an O vacancy in a stack of monoclinic HfO2(010) between TiN(001) electrodes with 7.5 more O per nm² (10.0 Å from the electrode's outer plane at interface 1, in the monoclinic HfO2, at a site bonded to 3 Hf, 9.4×10¹³ per cm²) was studied in DFT-r2SCAN (remark: one site in one model; not checked against measurements), where its formation energy at the metal gate Fermi level, chemical potential from O2 molecules equals 6.22 eV, its scavenging energy to move this site's O into the electrode (negative if favourable), on an inner site of the electrode's N, which is pushed towards the interface or into it equals 5.52 eV, its reaction energy for O scavenging from this site by an existing N vacancy in the electrode (negative = exothermic) equals 1.03 eV and its energy to move O from this site to the nearer interface (negative if favorable) equals 3.91 eV.